Calculated properties

When the reaction Mo((CH3)3CN)2Cl2* → Mo(CH3C(CH2)(CH3)N)((CH3)3CN)Cl2* + H* on Mo(110) precovered with 2.3 (CH3)3CN per nm² (surface cell area 1.75 nm²) is calculated with RPBE//rev-vdW-DF2, the energy of the transition state relative to the gas-phase reactant is 2.54 eV and the energy of the transition state less that on the clean surface, both relative to the gas is 4.00 eV.